Calculated properties

- Sc2O, (101)-oriented slab, approximately 12 Å thick, with Ga on the outermost Sc sites: HISS+SOC work function φ 3.55 eV
- Ga3In2As3Sb2 (Cm), neutral indium antisite on the gallium site (next to 3 As and 1 Sb), 30-atom supercell, referenced to the pure elements: MS-PBEl (remark: doubtful: it includes the strain energy of another functional's geometry) E_f 0.17 eV
- RbCsTe3 (Cmc2_1), (110) face, slab thickness = 13.7 Å: HSE12 calculated band gap 1.83 eV
- BiGa3 (P6_3/mmc): DFT (r2SCAN) (remark: doubtful: it relaxed to a cell whose proportions differ from the given one's by over 8%) lowest optical-branch frequency at the BZ center (negative for an imaginary mode) -38.68 cm-1
- NiO (R-3m), S substituting for O, 1 in 14: DFT (PBEsol) total spin magnetic moment of the cell 0.000 μB, largest atomic spin magnetic moment 1.301 μB
- ScAgTe2 (R3m), (11-20) surface, 6.3 Å film: DFT (LDA) ionisation energy 5.51 eV
- PdPtMo, (110)-oriented slab, thickness t ≈ 11 Å (ordered-cell indices), Ni substitution at the outermost Pd sites: SG4 work function φ 5.00 eV
- AlGa2N2P (P3m1), neutral gallium vacancy (next to 1 N), 24-atom supercell, referenced to the pure elements: DFT (LDA) (remark: doubtful: it includes the strain energy of another functional's geometry) E_f 1.28 eV
- WB4 (tungsten tetraboride) (P6_3/mmc): hybrid DFT (HSE06) electronic DOS in a window of about ±0.2 eV centered on the Fermi energy 0.080 states/eV per atom
- Sr2Mg6Zn3 (P-62m), (10-10) surface, 22.1 Å film: HSE12s (remark: doubtful) electronic DOS in a window of about ±0.2 eV centered on the Fermi energy 0.531 states/eV per atom
- TaLaBa2O6 (R-3), cesium atom occupying a barium lattice site, doped with 25% cesium: DFT (r2SCAN) total spin magnetic moment of the cell 1 μB, largest atomic spin magnetic moment 0.141 μB
- Hf9Zr13Ta2N24 (P31m), middle pair: DFT (r2SCAN) cell parameter a 5.458 Å, unit cell dimension c 21.85 Å, shortest Ta–Ta distance 5.451 Å
- SrBaCs2Te2F2 (P4mm): DFT (PBEsol) bulk elastic modulus 27 GPa
- LuO2 (C2/m), Ca substituting for Lu, 1 in 8: optB88-vdW (remark: doubtful: it includes the strain energy of another functional's geometry) substitution energy 3.11 eV
- U2N2Te (I4/mmm), (101) face, slab thickness = 11.0 Å: BLYP total magnetic moment per atom 0.80 μB per atom
- In3BiSe6 (P2_1/m), lead atom occupying an indium lattice site (site 2 of 3), 1 out of 12: DFT (r2SCAN) substitution energy 0.99 eV